First-principles data

compound	system	method	remark	result
nitrided SiO2 on Si0.75Ge0.25(110) strained to Si	N dangling bond (backed by two Si) (charge 0; spin moment 1 μB; 0.2 Å into the Si0.75Ge0.25 from the interface; nearest its centre are N at 0.0 Å, Si at 1.7 Å and Si at 1.7 Å) in a stack	PBEsol on HSE06 geometries	atoms' shifts narrowly missed their lab check; one small model of the interface; the defect has rebonded away from its first site	initial-state N 1s binding-energy shift caused by the defect (one atom 0.0 Å from the defect's centre) 0.62 eV; initial-state Si 2p binding-energy shift caused by the defect (one atom 1.7 Å from the defect's centre, the lower in value of 2 sorts there) 0.21 eV; initial-state Si 2p binding-energy shift caused by the defect (one atom 1.7 Å from the defect's centre, the higher in value of 2 sorts there) 0.34 eV; initial-state Si 2p binding-energy shift caused by the defect (one atom 1.8 Å from the defect's centre) 0.52 eV; initial-state N 1s binding-energy shift caused by the defect (one atom 2.7 Å from the defect's centre) -0.04 eV; initial-state O 1s binding-energy shift caused by the defect (mean over 2 atoms 2.8 Å from the defect's centre, the lower in value of 2 sorts there) 0.11 eV
Si3N4 on polar-face Al0.25Ga0.75N	N dangling bond (backed by two Si and one Ga) (charge +1; 1.3 Å into the amorphous Si3N4 from the interface at the metal face (0001) of Al0.25Ga0.75N; nearest its centre are N at 0.0 Å, Si at 1.7 Å and Si at 1.8 Å) in a stack	PBEsol on HSE06 geometries	atoms' shifts narrowly missed their lab check; one small model of the interface; includes a wider rearrangement of the stack	initial-state N 1s binding-energy shift caused by the defect (one atom 0.0 Å from the defect's centre) -0.69 eV; initial-state Si 2p binding-energy shift caused by the defect (one atom 1.7 Å from the defect's centre) 0.68 eV; initial-state Si 2p binding-energy shift caused by the defect (one atom 1.8 Å from the defect's centre) 0.03 eV; initial-state Ga 2p binding-energy shift caused by the defect (one atom 2.0 Å from the defect's centre) -0.13 eV; initial-state N 1s binding-energy shift caused by the defect (one atom 2.5 Å from the defect's centre) 2.00 eV; initial-state N 1s binding-energy shift caused by the defect (one atom 2.7 Å from the defect's centre) 2.63 eV
SiO2/Si3N4 stack	Si dangling bond (backed by three N) with Al in place of the Si (charge +2; 1.4 Å into the amorphous Si3N4 from the interface; nearest its centre are Al at 0.0 Å, N at 1.8 Å and N at 1.9 Å) in a stack	PBEsol on HSE06 geometries	atoms' shifts narrowly missed their lab check; one small model of the interface; atoms move off their sites	initial-state N 1s binding-energy shift caused by the defect (one atom 1.8 Å from the defect's centre) 0.45 eV; initial-state N 1s binding-energy shift caused by the defect (one atom 1.9 Å from the defect's centre) 2.63 eV; initial-state N 1s binding-energy shift caused by the defect (one atom 2.0 Å from the defect's centre, the lower in value of 2 sorts there) 2.74 eV; initial-state N 1s binding-energy shift caused by the defect (one atom 2.0 Å from the defect's centre, the higher in value of 2 sorts there) 3.86 eV; initial-state Si 2p binding-energy shift caused by the defect (one atom 2.7 Å from the defect's centre) 1.81 eV; initial-state N 1s binding-energy shift caused by the defect (one atom 2.9 Å from the defect's centre) 2.71 eV